According to PBEsol, the (110) cubic YbPtSb surface [F-43m] (4.6 Å thick layer) has a work function Φ of 3.3 eV.
According to r2SCAN, a neutral vacancy on the carbon sublattice (v_C) (site 1 of 4) in monoclinic Ti5V3C4 [Cm] (36-atom supercell) has a N(E) within ~0.4 eV of EF of 0.746 states/eV per atom.
According to HSEsol, the (100) orthorhombic Al2O3 surface [Cmc2_1] (19.4 Å thick layer) has a calculated electronic band gap of 3.4 eV. In the lab, bulk Al2O3 (phase not stated) shows a band gap of 8.8 eV (direct).
At the LDA level, the (10-10) hexagonal YbZnPb surface [P6_3mc] (4.1 Å thick layer) shows a work function Φ of 3.8 eV.
At the r2SCAN+SOC level, the (101) tetragonal V5Se4 surface [I4/m] (6.2 Å thick layer) shows a calculated electronic band gap of 0.0 eV.
At the r2SCAN level, oxygen incorporated on the nitrogen sublattice (ON) (site 2 of 2) in trigonal Ti8Al4CN3 [P-3m1] (dopant: O, 11.1%) shows a lattice constant a of 2.997 angstrom, a c-axis lattice parameter of 27.29 angstrom, a ⟨dNN⟩ (dopant site, 6-fold coordination) of 2.117 angstrom and a volumetric strain based on volume per atom of -0.151 %.
At the HSE06 level, gallium incorporated on the aluminum sublattice (GaAl) in rhombohedral InAlTe3 [R3m] (on 1 of 7 sublattice sites) shows a N(E) within ~0.4 eV of EF of 0.028 states/eV per atom.
At the r2SCAN level, the neutral yttrium self-interstitial (Y_i) in orthorhombic Y5Rh2Pt [Fmmm] (32-atom supercell) shows a N(E) within ~0.4 eV of EF of 0.756 states/eV per atom.
According to r2SCAN, the (110) tetragonal MgGa2 surface [I4/mmm] (10.7 Å thick layer) has an average distance from each atom to its closest neighbor of 2.829 angstrom, a vertical distance between the film's topmost and bottommost nuclei of 8.680 angstrom and a minimum interatomic distance of 2.729 angstrom.
At the r2SCAN level, the (11-20) rhombohedral Sr2NH surface [R-3m] (13.2 Å thick layer) shows an E_vac − E_VBM of 2.4 eV.
At the LDA level, a (10-10) film of RuZn2Si (about 10 Å thick (on the ordered crystal's own axes), with Fe for the outermost Ru) shows a N(E) within ~0.2 eV of EF of 0.512 states/eV per atom, a spin polarisation of the electronic states near the Fermi level of -29.35 % and a largest on-site spin moment of 1.549 Bohr magnetons.
At the r2SCAN level, a neutral O interstitial in ScSi2TaO8 [I-4] (24-atom cell, from the pure elements) shows an E_f of 2.9 eV.